{"formula": "triclinic C14H7Cl2FN2O3", "sg": "P-1, no. 2", "xc": "r2SCAN+rVV10", "m*_DOS (electrons) [m_e]": 7.5, "N_C (300 K) [cm^-3]": 5.2e+20, "energy offset of the second conduction band from the first [eV]": 0.14, "hole effective mass m_p* [m_e]": 8.4, "m_dh* [m_e]": 7.7, "effective density of states for holes at T = 300 K [cm^-3]": 5.4e+20}
{"formula": "tetragonal As1 Ca1 Cs1", "sg": "P4/nmm, no. 129", "xc": "r2SCAN+rVV10", "m*_DOS (electrons) [m_e]": 0.59, "N_C (300 K) [cm^-3]": 1.2e+19, "energy offset of the second conduction band from the first [eV]": 0.13, "hole effective mass m_p* [m_e]": 2.0, "m_dh* [m_e]": 6.8, "effective density of states for holes at T = 300 K [cm^-3]": 4.5e+20}
{"formula": "monoclinic C11H15ClN4", "sg": "P21, no. 4", "xc": "r2SCAN+rVV10", "m*_DOS (electrons) [m_e]": 8.4, "N_C (300 K) [cm^-3]": 6.1e+20, "energy offset of the second conduction band from the first [eV]": 0.00, "hole effective mass m_p* [m_e]": 18, "m_dh* [m_e]": 12, "effective density of states for holes at T = 300 K [cm^-3]": 1e+21}
{"formula": "SrTaO2N", "sg": "Ima2", "xc": "DFT (r2SCAN)", "m*_DOS (electrons) [m_e]": 1.0, "N_C (300 K) [cm^-3]": 2.6e+19, "energy offset of the second conduction band from the first [eV]": 0.00, "hole effective mass m_p* [m_e]": 0.60, "m_dh* [m_e]": 1.9, "effective density of states for holes at T = 300 K [cm^-3]": 6.5e+19}